DFT results

Calculations on Ca2Mg3Au (space group R-3m) with optPBE-vdW yield an atomic volume of 25.2 Å^3/atom.
With HSE06, we obtain for Pd2InHf (space group P4/mmm) an atomic volume of 18.2 Å^3/atom.
With r²SCAN+D3(BJ), we obtain for Cu4Si (space group I-42m) an atomic volume of 12.8 Å^3/atom.
With PET-MAD-S 1.6+D3(BJ) (machine-learned potential), we obtain for SrCoO6Br (space group P312) (+0.5% uniaxial strain along [0001]) an atomic volume of 12.3 Å^3/atom.
With HSE06, we obtain for Ga4AlN4As (space group I-4m2) (under 20 GPa pressure) an atomic volume of 11.7 Å^3/atom.
With PBEsol, we obtain for Cu2HgPbS4 (space group I-42m) (at 2 GPa) an atomic volume of 21.1 Å^3/atom.
With HSE12, we obtain for AuAg (space group Pmma) an atomic volume of 17.6 Å^3/atom.
With r2SCAN, we obtain for Rb2SrSnS4 (space group I-42m) an atomic volume of 29.5 Å^3/atom.